First-principles data

Calculations on the AgMgRbTe2(100) surface (I-4m2) (t_film = 6.7 Å) with SOGGA yield a conduction band minimum below the vacuum level of 3.0 eV.
With SCAN, we obtain for the (010) surface of Bi2Te2Se (P21/m) (10.8 Å film) (remark: doubtful: the cell's symmetry or starting geometry may have kept it from a lower structure) a conduction band minimum below the vacuum level of 5.0 eV.
Calculations on a two-dimensional crystal of W2Ta2O11 (R-3m) (thickness of 2 layers) with HSE06+D3(BJ) yield a conduction band minimum below the vacuum level of 5.7 eV.
Calculations on a neutral oxygen vacancy in a sheet of CaO4Cl2 (simulation box of 28 atoms) with HSE06 (remark: doubtful) yield a conduction band minimum below the vacuum level of 1.0 eV.
With BEEF-vdW, we obtain for the YbCsI3(100) surface (Pnma) (t_film = 8.6 Å) (remark: 4f levels left out) a conduction band minimum below the vacuum level of 2.9 eV.
Calculations on a sheet of Mn2GeI6 (P-31m) (2 layers) with r²SCAN+rVV10 (remark: not the ground state) yield a conduction band minimum below the vacuum level of 3.5 eV.
Calculations on a two-dimensional crystal of SnVSSe3 (Pm) (1-layer-thick film) with HSE06+D3(BJ) (remark: doubtful) yield a conduction band minimum below the vacuum level of 5.7 eV.
Calculations on the In5NP2Sb2(11-20) surface (R3m) (t_film = 8.4 Å) with HSEsol (remark: doubtful: this k-mesh is coarse for a metal) yield a conduction band minimum below the vacuum level of 4.3 eV.
With PBEsol, we obtain for the magnesium selenite(100) surface (Pnma) (t_film = 11.8 Å) a conduction band minimum below the vacuum level of 3.5 eV.
Calculations on the (100) surface of Pb2Sn2SeTe3 (C2/m) (21.8 Å film) with HSE06 yield a conduction band minimum below the vacuum level of 4.3 eV.
Calculations on the (0001) surface of InSnI3 (R-3) (7.8 Å film) with HSE06 yield a conduction band minimum below the vacuum level of 2.7 eV.
With HSE06, we obtain for the AgBaSF(100) surface (P4/nmm) (t_film = 16.8 Å) a conduction band minimum below the vacuum level of 2.1 eV.
With LDA, we obtain for the (100) surface of LaCN2F (Cmcm) (7.7 Å film) a conduction band minimum below the vacuum level of 2.3 eV.
Calculations on the Al2Ga2NP3(11-20) surface (P3m1) (t_film = 7.3 Å) with HSE06 yield a conduction band minimum below the vacuum level of 3.5 eV.
Calculations on the (110) surface of In2SbBi (I-42d) (4.7 Å film) with HSE06 yield a conduction band minimum below the vacuum level of 3.5 eV.
Calculations on the BiPbCsCl6(11-20) surface (P312) (t_film = 11.0 Å) with PBEsol yield a conduction band minimum below the vacuum level of 3.8 eV.